First-principles data

Mn2ZnC (R3m), (11-20) surface, 5.6 Å film by PBEsol+DMFT → largest screened d-shell local moment in the paramagnetic phase 2.916 μ_B, highest instantaneous on-site magnetic moment of the d electrons 3.193 μ_B
LaAuBi (P6_3/mmc), In replacing Au, 1 in 12 by HSE06 (remark: doubtful: it includes the strain energy of another functional's geometry) → substitution energy E_sub 1.56 eV
AuCu6Ga (P-6m2) by r2SCAN-L → electronic DOS in a window of about ±0.4 eV centered on the Fermi energy 0.272 states/eV per atom
CdTe (Pbca), (100)-oriented surface, 7.8 Å film by HSE06 → average nearest-neighbor distance ⟨dNN⟩ 2.836 Å, extent of the slab's atomic coordinates along the surface normal 3.918 Å, minimum interatomic distance 2.836 Å
HfZrPtAu (P4mm) by PBEsol → electronic DOS in a window of about ±0.4 eV centered on the Fermi energy 0.704 states/eV per atom, VRH shear modulus G 66.09 GPa, Young's modulus (Voigt–Reuss–Hill average) 174.0 GPa, elastic modulus C11 208.4 GPa, elastic modulus C12 134.9 GPa, elastic modulus C13 126.2 GPa
InAl2As3 (Pmn21), Pb substituting for In, 1 in 4 by r²SCAN → unit-cell parameter a 4.111 Å, unit-cell parameter b 12.53 Å, c-axis lattice parameter 5.822 Å, average bond length at the dopant site (4 nearest neighbors) 2.779 Å, relative change in volume per atom 1.655 %
Sc2CrH6 (Fm-3m), Mn replacing Cr, 1 in 4 by r²SCAN → unit-cell parameter a 6.527 Å, average bond length at the dopant site (6 nearest neighbors) 1.618 Å, relative change in volume per atom -0.567 %
NiSn6Bi (C2/m) by HSE06 → electronic DOS in a window of about ±0.4 eV centered on the Fermi energy 0.390 states/eV per atom
Y6Bi3TeSe2 (C2/m), (010)-oriented surface, 12.8 Å film by r2SCAN+SOC → electron work function 3.19 eV
Y3Sc3In2N8 (P2/m), S substituting for N (next to 1 In, 2 Sc and 3 Y), 1 in 16 by r2SCAN+D3(BJ)-ATM → substitution energy E_sub 0.75 eV
PdNiSb (F-43m) by MACE-MPA-0 (machine-learned potential) (remark: without LO-TO splitting) → highest Γ-point phonon frequency 197 cm-1
ZrNb4CrC6 (P2/m) by PBEsol+DMFT (remark: not the ground state) → largest screened d-shell local moment in the paramagnetic phase 1.446 μ_B, highest instantaneous on-site magnetic moment of the d electrons 2.318 μ_B